Task: estimate the r2SCAN result for Zr on Ge's site in amorphous GeO2 (mean over sites) (remark: the same calculation in HSE06 failed its lab check; a learned potential made the glass).
Answer: (+/0) donor level above the valence band -0.16 eV and (0/-) acceptor level above the valence band 4.32 eV

Task: estimate the r²SCAN+rVV10 result for glassy Ge–Sb–Te–Se (39 at.% Ge, 28 at.% Sb, 13 at.% Te and 20 at.% Se) (remark: a learned potential made the glass).
Answer: density 5.387 g cm⁻³, Young's modulus 32.944 GPa, average coordination number 3.120, mean nearest-neighbour bond distance 2.631 Å and formation energy 0.025 eV per atom

Q: What does r²SCAN+rVV10 give for glassy (Hf$_{0.58}$Zr$_{0.42}$)O$_{2}$ (remark: a learned potential made the glass; this method failed its lab check; its conductivities tend to be low)?
A: The AF thermal conductivity at 600 K is 1.06 W/mK.

Q: What does r²SCAN+rVV10 give for glassy ZrSiYO$_{x}$ (Zr:Si:Y = 63:29:8) (remark: a learned potential made the glass; this method failed its lab check; its conductivities tend to be low)?
A: The Allen-Feldman thermal conductivity at 300 K is 0.858 W/mK and the thermal diffusivity a (T = 300 K) is 0.375 mm²/s.